α-quartz SiO2, native O interstitial (O_i), charge +1, spin 1/2, about C1 symmetry, nucleus: O with 2 Si at 1.58 to 1.64 Å, 3.59 Å from the atom with the most spin by r2SCAN on HSE06 geometries (remark: in a test radical the isotropic part was over 25% off the all-electron value) → ¹⁷O A_iso -2.34 MHz, anisotropic ¹⁷O hyperfine coupling constant b (A∥ = a + 2b) -5.87 MHz